Computed values

With PBE0-D3(BJ)/SMD//B3LYP-D4, we obtain for the aqueous cleavage of the Ge-Ge bond of GeH2-Ge on an edge of a ten-atom cage cut from germanium and capped with H, as on a (100) face (a cluster model of germanium) by F⁻ (3 further explicit waters, etchant at 1 mol/L, direct path with no adduct) (remark: this method missed its lab check; the change with temperature is unreliable; ωB97M-V's barriers for Ge and SiGe are far above those from measured etch rates) a per-bond log10 TST rate (rate in s⁻¹) for 1 M etchant at T = 80 °C of -12.4.

Calculations on C on O's site near the interface of amorphous Al2O3 on β-Ga2O3(-201) (0.8 Å into the β-Ga2O3 from interface 1) with HISS (remark: one site in one model; a metastable level in HSE06; the defect moves or rebonds away from this site; includes a wider rearrangement of the stack; the same calculation in HSE06 missed its lab check) yield a (+6/+5) charge-state transition level above the valence-band edge of β-Ga$_{2}$O$_{3}$ of 4.11 eV.

With RPBE on r²SCAN geometries, we obtain for Ge migration by the vacancy mechanism in RuSi in Pm-3m (on Ru's site, paired with a vacancy of Ru) (remark: not checked against measurements; an upper bound; activation energies built on it missed their lab check) a 3D migration barrier of 2.79 eV and a highest transition-state energy among the impurity hops, referenced to the ground-state impurity–vacancy complex of 0.66 eV.

With hybrid DFT (HSE06), we obtain for interstitial Cl near the interface of amorphous HfO2 on amorphous InGaZn4O7 (3.2 Å into the amorphous InGaZn4O7 from interface 2, bonded to 3 Hf + 1 In + 1 Zn at charge +3, bonded to 2 Zn at charge -1) (remark: one site in one model; a metastable level; the glass itself may hold the carrier; not converged with the cell's size; this method missed its lab check; includes rebonding) a mass-weighted distortion ΔQ (+1/0) of 6.3 amu^½ Å.

With HSE06 on r²SCAN geometries, we obtain for a Ga atom (bonded to 4 O; 3.34 Å from the defect) at interstitial H (charge +1; as a hydroxyl; nearest metals Ga at 2.4 Å, Ga at 2.4 Å, Ga at 2.8 Å, Ga at 3.0 Å and Ga at 3.3 Å) in amorphous Ga$_{2}$O$_{3}$ (a-Ga$_{2}$O$_{3}$) (remark: such values missed their lab check; a learned potential made the glass) a ⁷¹Ga NMR quadrupolar coupling parameter C_Q of 10.5 MHz.

With r²SCAN on r²SCAN+rVV10 geometries, we obtain for a surface O atom (bonded to H and Hf, and to Al of the adsorbate; level with the adsorbate-free surface's top heavy atom) beside the adsorbed product of the step O-H* + AlMe3 → O-AlMe2* + CH4 on hydroxylated monoclinic HfO2(-111), with 2.3 terminal OH, 2.3 bridging OH and 2.3 H2O per nm² (coverage 0.76 per nm²) (remark: the product may have lower forms) a ground-state partial charge on O from Bader analysis of -1.45 e and a Bader charge on O in the core-hole state, including the charge of the hole of -0.93 e.

With r²SCAN+rVV10 on rev-vdW-DF2 geometries, we obtain for an ordered monolayer of the amine C18H39N (R-NH2 → RNH2*, R = octadecyl) on clean Pt(111) (4.28 molecules per nm², 2 per cell) (remark: not checked against measurements) an energy of reaction per attached molecule starting from the unfunctionalised substrate and the gas (negative if downhill) of -2.62 eV and a bare-substrate work function of 5.84 eV.

Calculations on the gas-phase ion-pair formation e⁻ + NiMe2(tmeda) → NiMe(tmeda)⁺ + CH3⁻ + e⁻ (tmeda: tetramethylethylenediamine) with r²SCAN-D4//ωB97X-D3(BJ) (remark: not checked against measurements) yield a minimum energy thermochemically required for the reaction at 0 K of 7.43 eV.

With RPBE ΔSCF on r²SCAN+rVV10 geometries, we obtain for a Cl atom (bonded to 3 Cu of the surface; one of 2 alike) of the adsorbed product of the step SiH2Cl* → SiH2* + Cl* (earlier: SiH2Cl2 dissociates at its bond to Cl) on clean Cu(111) (coverage 1.14 per nm²) (remark: not checked against measurements; the product may have lower forms) a Cl 2p3/2 binding energy shift relative to Cl bonded to Si in gas-phase SiH$_{2}$Cl$_{2}$ (work function of the adsorbate-free surface added) of -3.47 eV.

With RPBE on r²SCAN geometries, we obtain for Ga on Ru's site in amorphous Ru50Zr50 (mean over sites) (remark: not checked against measurements; a learned potential made the glass; some hops differ from the host atom's; sites were chosen for an easy hop of the host's atom) an energy gained on bringing a Ru vacancy from far away to a neighbouring site of -0.08 eV.

Calculations on Mg on Al's site next to N on O's site in alpha-Al2O3 in R-3c (charge +3, spin 1/2, about C1 symmetry, nucleus: Mg with 5 O at 1.89 to 2.16 Å and 1 N at 2.11 Å, part of the defect, 2.11 Å from the atom with the most spin) with PBEsol on HSE06 geometries yield a ²⁵Mg NQCC of -13.8 MHz and an atomic spin population (Voronoi partitioning) of 0.007 electrons.

With G0W0@ωB97X-D3(BJ)//ωB97X-D3(BJ), we obtain for gaseous AlBr3(OMe2) (name: tribromo(dimethyl ether)aluminium) (remark: not checked against measurements) an electron binding energy of occupied level 8, numbered downward from the highest with degenerate levels taken together of 13.7 eV, an electron binding energy of occupied level 9, numbered downward from the highest with degenerate levels taken together of 15.3 eV, an electron binding energy of occupied level 10, numbered downward from the highest with degenerate levels taken together of 15.9 eV, an electron binding energy of occupied level 11, numbered downward from the highest with degenerate levels taken together of 18.1 eV, an electron binding energy of occupied level 12, numbered downward from the highest with degenerate levels taken together of 18.2 eV and an electron binding energy of occupied level 13, numbered downward from the highest with degenerate levels taken together of 18.9 eV.